First-principles data

formula & space group & system & theory & remark & relative energy vs. P63mc ordering [meV atom⁻¹] \\
\hline
Ga$_{2}$TeS & P-6m2, No. 187 & P3m1 order with 0% unlike pairs & PET-OMAD-S+D3(BJ) (machine-learned potential) & doubtful: a label or description may not fit the structure that was computed & -4.964 \\